In-Ga-Zn oxide (amorphous, 5:1:6 metal atomic ratio), O atom (bonded to 2 In and 2 Zn; 2.63 Å from the defect) at interstitial H (charge +1; as a hydroxyl; nearest metals Zn at 2.6 Å, Zn at 2.6 Å, In at 2.6 Å, Zn at 2.8 Å and Zn at 2.8 Å) by r2SCAN (remark: not checked against measurements; a learned potential made the glass; includes a lasting rearrangement of the glass; without the cell's charged background, about 0.2 eV higher per unit of positive charge; with the core hole its sign may differ) → initial-state O 1s core-level shift (CLS) from the mean O binding energy in the defect-free film 0.20 eV, change in the atom's initial-state O 1s binding energy on introducing the defect 0.05 eV
wurtzite AlN co-doped with Zn (8.33% of cation sites) and Ge (8.33% of cation sites), zero external stress, random alloy modelled by one Al40Zn4Ge4N48 SQS by r²SCAN+rVV10 → average Born dynamical charge of Al transverse to the c axis 2.56 e, mean BEC of Al along c 2.70 e, average Born dynamical charge of Zn transverse to the c axis 1.75 e, mean BEC of Zn along c 1.90 e, average Born dynamical charge of Ge transverse to the c axis 3.02 e, mean BEC of Ge along c 3.27 e
In-Ga-Zn oxide (amorphous, 2:2:1 metal atomic ratio), In atom (bonded to 6 O; to 5 O without the defect; 3.06 Å from the defect) at interstitial H (charge +1; as a hydroxyl; nearest metals Ga at 2.3 Å, Zn at 2.6 Å, Ga at 2.9 Å, In at 3.1 Å and Ga at 3.2 Å) by r2SCAN (remark: such values missed their lab check, which had only other elements; a learned potential made the glass; includes a lasting rearrangement of the glass) → ¹¹⁵In quadrupole coupling C_Q (eQV_zz/h) 306 MHz, EFG asymmetry parameter η 0.31
gas-phase reaction Ti(C5Me5)(OtBu)3 → Ti(C5Me5)(OH)(OtBu)2 + Me2C=CH2 by transition-state theory on ωB97M(2)//PBE0-D3(BJ) (remark: not checked against measurements) → base-10 logarithm of the high-pressure limiting rate constant (in s⁻¹) at 200 °C -11.8, base-10 logarithm of the high-pressure limiting rate constant (in s⁻¹) at 300 °C -7.4, base-10 logarithm of the high-pressure limiting rate constant (in s⁻¹) at 400 °C -4.2
amorphous InGaZnO4 of low density (5.53 g/cm³), O atom (bonded to 3 In and 1 Zn at 1.93 to 2.47 Å), defect-free, quenched sample 6 by LAK on r²SCAN geometries (remark: such values missed their lab check; a learned potential made the glass; the sign means little, as η is near 1) → C_Q (e²qQ/h) of ¹⁷O 1.79 MHz
In-Ga-Zn oxide (amorphous, 1:3:6 metal atomic ratio), Zn atom (with a share of the trapped electrons; neighbours O at 1.94, 2.02 and 2.49 Å; nearest metal Zn at 2.49 Å; 4.71 Å from the defect) at an O vacancy holding one H (charge -1; as H on metal; the missing O was bonded to 1 In and 2 Zn; nearest metals Zn at 1.8 Å, In at 2.1 Å, Zn at 2.8 Å, Zn at 2.8 Å and Zn at 3.0 Å) by LAK ΔSCF on r²SCAN geometries (remark: not checked against measurements; a learned potential made the glass; it may ionize in a larger cell; metals trap two of the electrons, and in HSE06 such forms are almost never as stable as charge +1; without the cell's charged background, about 0.2 eV higher per unit of positive charge) → ΔBE(Zn 2p) relative to the Zn mean in the defect-free film -0.36 eV
3L WSe2 (AbA/BcB/AbA), sites labeled bottom to top, uppercase for anions and lowercase for cations by LDA (remark: not checked against measurements) → ⟨φ⟩_2 − ⟨φ⟩_1 (layer averages of the electrostatic potential at the atoms, numbered from the lowest layer) -49.0 mV, ⟨φ⟩_3 − ⟨φ⟩_2 (layer averages of the electrostatic potential at the atoms, numbered from the lowest layer) 49.0 mV
polar orthorhombic (Pca21) Hf0.5Zr0.5O2 with Si on 3.12% of the cation sites, stress-free, one quasi-random Zr16Hf15SiO64 cell, lowest unconstrained path found for polarization reversal in 32 formula units by HSE06 on r²SCAN+rVV10 geometries (remark: not checked against measurements) → energy barrier to polarisation reversal, ΔE_b 11.8 meV per formula unit
CH3C(CH)CH2(ads) → CH3C(CH)CH(ads) + H(ads) on ε-TaN(10-11) (N termination) by harmonic transition-state theory on rev-vdW-DF2 (remark: this method missed its lab check on barriers) → log10 of the forward rate constant in s⁻¹ at 200 °C 7.8, log10 of the forward rate constant in s⁻¹ at 300 °C 8.8, log10 of the forward rate constant in s⁻¹ at 400 °C 9.5, log10 of the reverse rate constant in s⁻¹ at 300 °C, per site at unit coverages 2.5
sapphire (alumina), C dopant on an Al site neighboring an Al vacancy defect (C_Al–Vac_Al), charge -1, spin 1/2, about C1 symmetry, nucleus: Al with 6 O at 1.84 to 1.98 Å, 1.87 Å from the atom with the most spin by DD-PBE0 on HSE06 geometries → quadrupole coupling constant C_Q(²⁷Al) -2.10 MHz, spin density integrated over the atom's Voronoi cell -0.005 electrons
(2×1) Si(100) with H on every dimer atom, one each, etch step (*Si)2(*SiH)SiH + H(g) → (*Si)2SiH2 + *SiH (H• breaking the Si-Si dimer bond; doped with As; As in place of a subsurface Si, two bonds from the site), simulation cell with a 1.18 nm² cross-section parallel to the surface by r²SCAN+rVV10 (remark: this method missed its lab check on barriers; no saddle was found; semilocal DFT tends to lower or remove radicals' barriers) → energy barrier from the start of the reaction path 0.00 eV
model SiOCH: methylated a-SiO2, 2.8 Si-CH3 nm⁻², 1.4 OH nm⁻², reaction OH* + pyrrole → NC4H4* + H2O, lateral cell area 1.45 nm², under 10 Pa of gas by transition-state theory on HSE06-D3(BJ)//r²SCAN+rVV10 (remark: r2SCAN+rVV10 missed its lab check on sticking probabilities; one patch of a glass that a learned potential made; the slab may have a lower form) → log10 of the net rate per site in s⁻¹ at 150 °C, ignoring competing reactions -15.7, log10 of the net rate per site in s⁻¹ at 250 °C, ignoring competing reactions -12.7, log10 of the net rate per site in s⁻¹ at 350 °C, ignoring competing reactions -10.7, log10 of the net rate per site in s⁻¹ at 450 °C, ignoring competing reactions -9.2
free-standing HfO2 slab (parent phase: polar orthorhombic Pca21, orientation: (011), cation layers: 6), polar axis [001], positive face: F⁻ added, negative face: O → F, 1 each per 37 Å² by PBEsol on r²SCAN+rVV10 geometries (remark: not checked against measurements) → surface energy γ (mean of both faces, relative to the crystal and free HF and H2O at 0 K) 0.96 J/m², energy above the monoclinic bulk (space group P21/c), with HF and H2O referenced to the free molecules at 0 K 430.0 meV per cation, E(parent bulk) − E(monoclinic P21/c bulk) 60.0 meV per cation, E(modified film + released H2O) − E(bare film + consumed HF), per pair of charges added to the faces -4.087 eV, vacuum level of the positively polarized surface relative to the negatively polarized surface 1.83 eV
a 3-layer stack of WS2 in AbA BaB AbA stacking, sites lettered from the bottom, anions in capitals by r²SCAN+rVV10 (remark: not checked against measurements) → layer-layer binding energy per vdW interface 22.44 meV/Å^2, electrostatic potential jump from the vacuum below to the vacuum above 0.0 mV, 2D polarization P_z (+z upward, normal to the layers) 0.000 pC/m
gas-phase dissociative ionization e⁻ + ZnCl(OPh) → ZnCl + OPh⁺ + 2 e⁻ by B2GP-PLYP-D3(BJ)//ωB97X-D3(BJ) (remark: not checked against measurements) → thermodynamic threshold energy at 0 K 11.48 eV
wurtzite GaN with Mg on 16.7% of the cation sites and Zr on 16.7% of the cation sites, (0001) film at -2% biaxial strain, one quasi-random Ga32Mg8Zr8N48 cell by LDA (remark: not checked against measurements) → ε_11^S (static, ⊥ c) 10.78, low-frequency dielectric constant for E ∥ c, clamped cell 12.93
niobium carbide [Fm-3m], mode I cleavage on (211), a cut that shares one atomic plane's atoms between the two sides, with C outermost on one side and Nb on the other by r2SCAN (remark: this cut was chosen for its relaxed work, and a flat one may break fewer bonds) → broken-bond density 32.5 per nm²
β-phase Si3N4(0001) covered by 6.0 OH and 6.0 NH per nm², reaction [C4H12NSi]* + Ru(tmm)(CO)3 → [C4H12NSi]Ru(tmm)(CO)2* + CO (Ru(tmm)(CO)3 = tricarbonyl(trimethylenemethane)ruthenium) at a full inhibitor layer of bis(dimethylamino)dimethylsilane (bound by SiMe2(NMe2)2 + H* → SiC4H12N* + C2H7N; 2.0 per nm²), cell footprint 1.50 nm² by r²SCAN+rVV10 (remark: not checked against measurements; the slab has a lower form) → reaction energy to the adsorbed products, relative to the separated reactants 0.81 eV, reaction energy including product desorption, relative to the separated reactants 0.95 eV
transition state of the gas-phase protolysis Ir(MeCp)(cod) + CH3OH → Ir(CH3O)(cod) + MeCpH, singlet path; MeCpH: 1-methylcyclopentadiene, cod: 1,5-cyclooctadiene by ωB97X-D3(BJ) → r_H–C (forming bond) 1.27 angstrom, Mayer's bond order for the nascent hydrogen-carbon bond 0.61
gaseous WF(OH), name: fluoro(hydroxo)tungsten by ωB97M-V//ωB97X-D3(BJ) (remark: a ground state's spin is unsure) → weight of W-centered 6s orbitals in the vertical-ionization hole orbital 67 %, weight of W-centered 5d orbitals in the vertical-ionization hole orbital 32 %, r.m.s. radius of the orbital that loses an electron on vertical ionisation 1.7 angstrom
SiGe (F-43m) with C on 1.56% of the Ge sites (3.7×10²⁰ cm⁻³), ordered alloy, periodic array of neutral dopants, at the undoped r2SCAN lattice, no spin-orbit coupling by TASK on r²SCAN geometries (remark: not checked against measurements) → free-carrier-to-dopant ratio n_free/N_dop (carriers in host bands) 0.00
HZO [Pc], F dopant on an O site neighboring a Hf vacancy defect (F_O–Vac_Hf), polar orthorhombic phase, alternating Hf/Zr (001) layers, charge state -3, O site coordinated by 2 Hf (2.04–2.13 Å) and 1 Zr (2.17 Å) by r2SCAN (remark: such values missed their lab check) → initial-state ΔBE(O 1s) vs. defect-free crystal (single atom at r = 3.7 Å from defect center) -0.40 eV
amorphous SiOCN network in which 11% of the atoms are hydrogen (simulation cell Si40O40N18C10H14), one Kr atom, passing through a ring of 7 Si, 2 N and 5 O at one periodic cell's bottleneck, centred 1.83 Å from the nearest atom of the undisturbed structure, closest contact 2.57 Å between Kr of the gas and O of the glass by transition-state theory on r²SCAN+rVV10 (remark: not checked against measurements; the glass is a bond-switching model; uncertain by an order of magnitude or more; a real film may be far more permeable) → decadic logarithm of the gas permeability coefficient in mol·m⁻¹·s⁻¹·Pa⁻¹ for that cell at infinite dilution and 200 °C -51.4, decadic logarithm of the gas permeability coefficient in mol·m⁻¹·s⁻¹·Pa⁻¹ for that cell at infinite dilution and 400 °C -40.5
a-Ga2O3, one He atom, guest at the saddle point in one glass model's migration bottleneck, inside a ring with 4 Ga and 4 O members, centred 1.83 Å from the nearest atom before gas insertion, tightest contact He to O 2.00 Å by r²SCAN+rVV10 (remark: a learned potential made the glass) → highest harmonic frequency from the guest-only partial Hessian 780 1/cm, 2nd highest harmonic frequency from the guest-only partial Hessian 640 1/cm